DFT results

* the reaction RuI* → Ru* + I* on Ru(0001): harmonic transition-state theory on optB88-vdW//rev-vdW-DF2 (remark: the same calculation in rev-vdW-DF2 missed its lab check on barriers; an earlier saddle may be higher) log10 of the reverse reaction rate per site in s⁻¹ at unit coverages and 300 °C 7.9
* reaction Ti(N(CH3)2)2Cl* + Al(CH3)3Cl* → Ti(N(CH3)2)2(CH3)Cl* + Al(CH3)2Cl* on Al-terminated Al3Ti(110): harmonic transition-state theory on optB88-vdW//rev-vdW-DF2 (remark: the same calculation in rev-vdW-DF2 missed its lab check on barriers; an adsorbate has partly split) log10 of the reverse reaction rate per site in s⁻¹ at unit coverages and 300 °C 3.1
* dissociation of SiH₃N(C(CH₃)(NCH(CH₃)₂))(CH(CH₃)₂)* into SiH₂N(C(CH₃)(NCH(CH₃)₂))(CH(CH₃)₂)* and H* on Ni-terminated δ-Ni₂Si(100) (b < a < c setting): harmonic transition-state theory on optB88-vdW//rev-vdW-DF2 (remark: the same calculation in rev-vdW-DF2 missed its lab check on barriers; it probably has a faster way to split) log10 of the reverse reaction rate per site in s⁻¹ at unit coverages and 300 °C 11.0, log₁₀ of the surface reaction probability per collision from the gas phase at 300 °C 0.0
* surface decomposition of SiIOCH₃* to SiOCH₃* + I* on the Si termination of NbSi₂(101̄2): harmonic transition-state theory on optB88-vdW//rev-vdW-DF2 (remark: the same calculation in rev-vdW-DF2 missed its lab check on barriers) log10 of the reverse reaction rate per site in s⁻¹ at unit coverages and 300 °C 4.9
* the reaction BBB* → B2* + B* on Rh(211): harmonic transition-state theory on r2SCAN+rVV10//rev-vdW-DF2 (remark: the same calculation in rev-vdW-DF2 missed its lab check on barriers; the saddle has no imaginary mode on a rigid slab; the slab's lower magnetic state isn't used) log10 of the reverse reaction rate per site in s⁻¹ at unit coverages and 300 °C 7.4
* reaction MoCp(NO)* → Mo(NO)* + (Cp)* on Mo(111): harmonic transition-state theory on optB88-vdW//rev-vdW-DF2 (remark: the same calculation in rev-vdW-DF2 missed its lab check on barriers; a reactant or product has no intact minimum) log10 of the reverse reaction rate per site in s⁻¹ at unit coverages and 300 °C 7.9
* dissociation of adsorbed CHOH into adsorbed COH and H on Mo/N-terminated β-Mo₂N(001): harmonic transition-state theory on rev-vdW-DF2 (remark: this method missed its lab check on barriers; only an estimate, as no saddle converged) log10 of the reverse reaction rate per site in s⁻¹ at unit coverages and 300 °C 5.2
* elementary step SiCl₃OC(CH₃)(CHC(CH₃)(O))* → SiCl₂OC(CH₃)(CHC(CH₃)(O))* + Cl* over the Ni/Si-terminated NiSi(111) slab: harmonic transition-state theory on rev-vdW-DF2 (remark: this method missed its lab check on barriers; the surface itself rearranges; the saddle is mainly another motion than the bond's breaking) log10 of the reverse reaction rate per site in s⁻¹ at unit coverages and 300 °C -9.1
* formation of 2 H* from H₂* on the Si-terminated (112) facet of tetragonal MoSi₂ initially covered by 9.7 H adatoms per nm², 1.24 nm² cell: harmonic transition-state theory on rev-vdW-DF2 (remark: this method missed its lab check on clean surfaces' barriers; the surface itself rearranges; the barrier may be too high, as the path starts above the reactants' lowest state; the layer rearranges into a higher form than its reference, and a lower one may exist; DFT didn't follow the whole path) log10 of the reverse reaction rate per site in s⁻¹ at unit coverages and 300 °C 2.2
* reaction SiHC(CH3)(NCH3)2* → Me-amd* + SiH* on Ir(111), Me-amd: N,N'-dimethylacetamidinate: harmonic transition-state theory on optB88-vdW//rev-vdW-DF2 (remark: the same calculation in rev-vdW-DF2 missed its lab check on barriers; no saddle, as the path falls straight to the products; a reactant or product has no intact minimum) log10 of the reverse reaction rate per site in s⁻¹ at unit coverages and 300 °C -5.0
* reaction Al(acac)Cl2* → Al(acac)Cl* + Cl* on Al-terminated θ-CuAl2(001), acac: acetylacetonate: harmonic transition-state theory on rev-vdW-DF2 (remark: this method missed its lab check on barriers; the surface itself rearranges) log10 of the reverse reaction rate per site in s⁻¹ at unit coverages and 300 °C 9.4
* surface decomposition of Ta(CH₃)₂Cl* to Ta(CH₃)₂* + Cl* on the Si termination of TaSi₂(101̄2): harmonic transition-state theory on rev-vdW-DF2 (remark: this method missed its lab check on barriers) log10 of the reverse reaction rate per site in s⁻¹ at unit coverages and 300 °C 9.2